Computed values

At the rev-vdW-DF2 level, the band of the bend of OH bonded to Si (the 2nd highest in wavenumber of 3 such; one mode per cell) at the reacting site before the step O-H* + SiMe3(OMe) → O-SiMe2(OMe)* + CH4 on a-SiO$_2$ (4.1 OH/nm²) (1.5 nm² per periodic cell) (remark: not checked against measurements; one small patch, and a learned potential made the glass) shows an I$_{IR}$ per cell (E ⊥ surface) of 0.2 km/mol.